Calculated properties

GeBi2Sb2Te7 [P3m1] by GLLB-SC => orientationally averaged effective hole mass (harmonic average) 0.075 m0
alpha-AlH3, -1.6% equibiaxial strain in (0001) by DFT (LDA) => orientationally averaged effective hole mass (harmonic average) 1.049 m0
Zn3S2Se [P3m1] by PBE+D3(BJ) => orientationally averaged effective hole mass (harmonic average) 0.324 m0
Ba2SrTi3O9 (barium strontium titanium oxide) [Cmmm], external pressure of 5 GPa by GLLB-SC (remark: doubtful) => orientationally averaged effective hole mass (harmonic average) 1.365 m0
Ge2Si [P3m1], under uniaxial strain of +1.5% in the [11-20] direction by DFT-PBE => orientationally averaged effective hole mass (harmonic average) 0.077 m0
antifluorite Na2Se, -1% equibiaxial strain in (110) by PBEsol+SOC => orientationally averaged effective hole mass (harmonic average) 0.761 m0
Mg3CdZn2O6 [Cm] by DFT (LDA) (remark: doubtful) => orientationally averaged effective hole mass (harmonic average) 0.860 m0
In4AlP5 [Imm2], at 6 GPa by GLLB-SC => orientationally averaged effective hole mass (harmonic average) 0.264 m0
ZnSnO3 (zinc tin oxide) [R32], external pressure of 5 GPa by LDA+U => orientationally averaged effective hole mass (harmonic average) 1.719 m0
Sn2Pt2S7Se [Cm], +3% uniaxial strain along [100] by optB88-vdW => orientationally averaged effective hole mass (harmonic average) 1.010 m0
SnBiSbTe4, atomically thin sheet, +3% in-plane uniaxial strain perpendicular to the shortest lattice vector, other dimensions fixed by LAK => orientationally averaged effective hole mass (harmonic average) 0.360 m0
BaSrTi2O6 (barium strontium titanium oxide) [Amm2], -1% equibiaxial strain in (010) by rev-vdW-DF2 => orientationally averaged effective hole mass (harmonic average) 1.140 m0
rhombohedral perovskite HgTiO3 [R-3c] by DFT-PBEsol => orientationally averaged effective hole mass (harmonic average) 3.522 m0
Zn3Ga2O6 (zinc gallium oxide) [R3m], applied [11-20]–[1-100] shear of +3% by DFT (LDA) => orientationally averaged effective hole mass (harmonic average) 0.871 m0
Cs2Al2SO3 [R-3m], -0.75% biaxial strain in the (0001) plane by DFT (LDA) => orientationally averaged effective hole mass (harmonic average) 1.868 m0
Be2BVO6 [R3] by DFT-PBEsol => orientationally averaged effective hole mass (harmonic average) 1.811 m0